crystal, symmetry, system, functional, remark, result
amorphous Al₂O₃ with 7.2 OH/nm², -, "Mo(CO)6 adsorbed on a full inhibitor layer of butylamine (bound by BuNH2 + OH* → C4H10N* + H2O; 3.6 per nm²), lateral cell area: 1.11 nm²", ωB97M-V//r2SCAN+rVV10, not checked against measurements; one patch of a glass that a learned potential made; the slab has a lower form, "molecular E_ads, negative for exothermic adsorption -0.63 eV"
"InGaZnO₄ (amorphous, low density, 4.75 g/cm³)", -, "O atom (bonded to 3 In; 3.23 Å from the defect) at an O vacancy holding one H (charge -1; as H on metal; the missing O was bonded to 2 In, 1 Ga and 1 Zn; nearest metals Zn at 2.1 Å, Ga at 2.2 Å, In at 2.6 Å, Ga at 3.2 Å and In at 3.2 Å)", HSE06 on r2SCAN geometries, "such values missed their lab check; a learned potential made the glass; it may ionize in a larger cell; metals trap two of the electrons, and in HSE06 such forms are almost never as stable as charge +1; includes a lasting rearrangement of the glass", electric quadrupole coupling constant C_Q of the O-17 nucleus 5.29 MHz
"stack of α-In2Se3-type In2S3 (fourfold side down), α-In2Se3-type In2S3 (fourfold side up) and α-In2Se3-type In2S3 (fourfold side down) (bottom to top) in AbBcA BcAaB AbBcA stacking", -, "site order: bottom to top, uppercase = anion", HSE06-D3(BJ) on r2SCAN+rVV10 geometries, not checked against measurements, potential step ΔV (upper minus lower vacuum) -1692.4 mV; out-of-plane 2D polarization (positive upward) -14.985 pC/m
one Fe atom on defect-free freestanding single-layer 1T-HfS₂, -, -, HSE06+rVV10 on r2SCAN+rVV10 geometries, the same calculation in r2SCAN+rVV10 missed its lab check, "E_bind at the most favourable binding site, free-atom reference, positive when bound 2.69 eV"
clean Rh(111), -, "C atom (bonded to H, 2 C and Mg, and to Rh of the surface) of intact adsorbed MgCp2, coverage = 1.01/nm2", RPBE ΔSCF on r2SCAN+rVV10 geometries, "not checked against measurements; partly dissociated, with a bond stretched by over 18%; at best metastable, as a reacted form is lower", "core-level C 1s binding-energy shift (relative to C bonded to H, 2 C and Mg in gaseous MgCp2, after adding the adsorbate-free surface's work function) -0.87 eV"
Co, P63/mmc, "free-standing 0.4 nm thick (0001) film, 2 atomic layers", RPBE on rescaled PBEsol geometries, not checked against measurements, formation energy per atom relative to the parent bulk crystal at 0 K 0.627 eV atom⁻¹; excess energy per unit nominal surface area at 0 K 1.84 J/m^2
cubic Al1 Ni1, No. 221, "vacancy-assisted Fe migration, occupying the Ni lattice site, associated with a missing Ni atom", optB86b-vdW on r2SCAN geometries, the same calculation in r2SCAN missed its lab check; an upper bound, Ea for diffusion at constant cv 2.80 eV
Al(111) + 7.3 H/nm² (adsorbed on the bare surface), -, "removal of one surface atom as AlH3(g), lateral cell area of 0.83 nm²", rev-vdW-DF2//r2SCAN+rVV10, "not checked against measurements; a rebuilt layer, which a real surface needn't reach; an upper bound", "ΔE_removal at the most favorable site found, with any ligands drawn from the surface 1.57 eV"